Computed values

Q: What does HSE06 give for the (001) facet of Au$_{2}$NiLa (Cmcm, orthorhombic) (3.7 Å film)?
A: The N(E) within ~0.2 eV of E$_{F}$ is 0.508 states/eV per atom.

Q: What does r2SCAN+rVV10 give for the (001) facet of Ni$_{2}$Ti$_{3}$Si$_{4}$ (C2/m, monoclinic) (13.6 Å film)?
A: The N(E) within ~0.2 eV of E$_{F}$ is 0.554 states/eV per atom.

Task: estimate the r2SCAN+D3(BJ)-ATM result for the (110) facet of YSrO (C2/m, monoclinic) (7.8 Å film).
Answer: N(E) within ~0.2 eV of E$_{F}$ 0.773 states/eV per atom

Q: What does HSE06 give for an atomically thin sheet of CrV$_{3}$Se$_{8}$ (R$\bar{3}$m, rhombohedral) (2 layers) (remark: doubtful: the cells may be in different spin or electronic states, so their differences needn't come from the stated change)?
A: The N(E) within ~0.2 eV of E$_{F}$ is 0.188 states/eV per atom, the spin polarization near E$_{F}$ is 46.40 % and the max. atomic spin moment m$_{s}$ is 2.939 μ_B.

Q: What does r2SCAN give for the (101) facet of ZnNb$_{4}$Si (P4/mcc, tetragonal) (5.9 Å film)?
A: The N(E) within ~0.2 eV of E$_{F}$ is 0.860 states/eV per atom.

Task: estimate the r2SCAN+SOC result for the (100) surface of MgPtPd4 (Cmmm) (3.9 Å film).
Answer: N(E) within ~0.2 eV of E$_{F}$ 1.140 states/eV per atom

Q: What does r2SCAN+SOC give for the (100) facet of Pd$_{2}$La$_{2}$Mg$_{3}$ (C2/m, monoclinic) (4.8 Å film)?
A: The N(E) within ~0.2 eV of E$_{F}$ is 0.917 states/eV per atom.

Q: What does r2SCAN+SOC give for Ru$_{2}$TaGe (I4/mmm, tetragonal)?
A: The N(E) within ~0.2 eV of E$_{F}$ is 0.355 states/eV per atom and the mean Fermi velocity ⟨v$_{F}$⟩ is 5.149 10⁵ m/s.

Q: What does r2SCAN give for the (100) facet of Al$_{4}$RhY$_{2}$Ge$_{2}$ (I4/mmm, tetragonal) (6.2 Å film)?
A: The N(E) within ~0.2 eV of E$_{F}$ is 0.450 states/eV per atom.

Task: estimate the MVS result for the (001) facet of In$_{2}$Zr (I4$_{1}$/amd, tetragonal) (6.8 Å film) (remark: doubtful).
Answer: N(E) within ~0.2 eV of E$_{F}$ 0.456 states/eV per atom

Task: estimate the HSEsol result for AuNb$_{4}$SiC$_{2}$ (P$\bar{6}$m2, hexagonal).
Answer: N(E) within ~0.2 eV of E$_{F}$ 0.357 states/eV per atom

Q: What does SG4 give for a (001) film of Ti5WRu6 (about 13 Å thick ({110} on the underlying cubic axes), with Ir for the outermost Ru)?
A: The N(E) within ~0.2 eV of E$_{F}$ is 0.467 states/eV per atom.

Q: What does PBEsol give for the (010) facet of Ga$_{5}$NiPdSr (Imm2, orthorhombic) (14.2 Å film)?
A: The N(E) within ~0.2 eV of E$_{F}$ is 0.438 states/eV per atom.

Task: estimate the r2SCAN result for the (110) facet of MoP (I4$_{1}$md, tetragonal) (5.6 Å film).
Answer: N(E) within ~0.2 eV of E$_{F}$ 1.020 states/eV per atom

Task: estimate the PBEsol result for the (100) facet of Ni$_{3}$V (Pmmn, orthorhombic) (6.1 Å film).
Answer: N(E) within ~0.2 eV of E$_{F}$ 0.686 states/eV per atom

Task: estimate the r2SCAN result for TiNb2Mn3 (P4/mmm).
Answer: N(E) within ~0.2 eV of E$_{F}$ 0.513 states/eV per atom, spin polarization near E$_{F}$ -45.48 % and max. atomic spin moment m$_{s}$ 0.419 μ_B